Calculated properties

SOGGA11 run on Ir2Co8Ni [C2/m] (remark: doubtful: it includes the strain energy of another functional's geometry) finished: formation energy from the elements = 0.03 eV atom⁻¹
SCAN run on SrGeBr₆ [No. 225] finished: formation energy from the elements = -1.13 eV atom⁻¹
DFT (r2SCAN) run on CoFe6 [R-3m] (remark: doubtful: it includes the strain energy of another functional's geometry) finished: formation energy from the elements = 0.71 eV atom⁻¹
MACE-MPA-0 (machine-learned potential) run on Sc₅Al₃ [No. 123] finished: formation energy from the elements = -0.34 eV atom⁻¹
MACE-MPA-0 (machine-learned potential) run on Ca₂RuTaO₆ [No. 12] finished: formation energy from the elements = -2.62 eV atom⁻¹
r2SCAN+SOC run on BaNbP₂ [No. 166] finished: formation energy from the elements = -0.94 eV atom⁻¹
DFT (r2SCAN) run on CoAgAl₂ [No. 225] finished: formation energy from the elements = -0.12 eV atom⁻¹
MS2 run on BaPdGa₆ [No. 123] (remark: doubtful: it includes the strain energy of another functional's geometry) finished: formation energy from the elements = -0.50 eV atom⁻¹